First-principles data

r2SCAN+rVV10 run on wurtzite-structure GaN containing 12.5 at.% lithium and 25 at.% zirconium relative to total cations, stress-free, one quasi-random Ga30Zr12Li6N48 cell finished: mean Born effective charge of Ga (perpendicular to c) = 2.76 e, mean Born effective charge of Ga (along c) = 2.91 e, mean Born effective charge of Li (perpendicular to c) = 0.95 e, mean Born effective charge of Li (along c) = 1.04 e, mean Born effective charge of Zr (perpendicular to c) = 3.87 e, mean Born effective charge of Zr (along c) = 4.41 e